At the HSE06-D3(BJ)//r2SCAN+rVV10 level, the reaction N-H* + Ge(OEt)4 → N-Ge(OEt)3* + EtOH (first ligand exchange) on β-Si3N4(0001) with 6.0 NH2 and 6.0 NH per nm² (1.50 nm² cell) (remark: not checked against measurements) shows a ΔE<sub>ads</sub> of the pre-reaction complex (negative when bound) of -0.89 eV, a ΔE from infinitely separated reactants to infinitely separated products of -0.62 eV, a reaction energy ΔE at the best site sampled, with reactants and products at infinite separation of -0.70 eV, a reaction energy ΔE from non-interacting reactants to adsorbed products, desorption not included of -0.91 eV and a desorption energy E<sub>des</sub> of the gaseous product of 0.30 eV.

According to HSE06-D3(BJ)//r2SCAN+rVV10 with a CCSD(T) cluster correction, the reaction O-Sn(iPr)(NMe2)2* + NH3 → O-Sn(iPr)(NH2)(NMe2)* + HNMe2 (co-reactant's ligand exchange; following O-H* + Sn(iPr)(NMe2)3 → O-Sn(iPr)(NMe2)2* + HNMe2; the grafted Sn is bonded to one O of the surface) on hydroxylated α-cristobalite SiO<sub>2</sub>(101) (single silanols, 4.9 OH/nm²) (1.63 nm² cell) (remark: not checked against measurements) has a ΔE<sub>ads</sub> of the pre-reaction complex (negative when bound) of -0.67 eV, a ΔE from infinitely separated reactants to infinitely separated products of 0.21 eV, a reaction energy ΔE from non-interacting reactants to adsorbed products, desorption not included of -0.28 eV and a desorption energy E<sub>des</sub> of the gaseous product of 0.50 eV.

According to ωB97M-V//r2SCAN+rVV10, the reaction S-H* + AlMe3 → S-AlMe2* + CH4 (first ligand exchange) on Ge(100)-(2×1) with one SH and one H per dimer, all SH on the same side of the dimer row (1.28 nm² cell) (remark: not checked against measurements) has an adsorption energy of the reactant before it reacts (negative values mean binding) of -0.82 eV, a reaction energy after desorption of the gaseous product, relative to the separated reactants of -2.02 eV, an overall reaction energy at the best site found, separated reactants to separated products of -2.07 eV, a product-complex energy relative to the separated reactants (products adsorbed, not yet desorbed) of -2.20 eV and an E<sub>des</sub> of the gaseous product of 0.18 eV.

At the RPBE//r2SCAN+rVV10 level, the etch step (*Si)2(*SiCl)CCl + Cl(g) → (*Si)(*SiCl)CCl2 + *Si• (Cl• breaking the C-Si back bond, from the C side; C in place of the reacting Si atom) on Si(100)-(2×1) passivated with one Cl per dimer atom (two per dimer) (1.18 nm² cell) (remark: not checked against measurements; without the halogen atom's spin-orbit coupling) shows a ΔE<sub>ads</sub> before reaction (negative if bound) of -0.18 eV.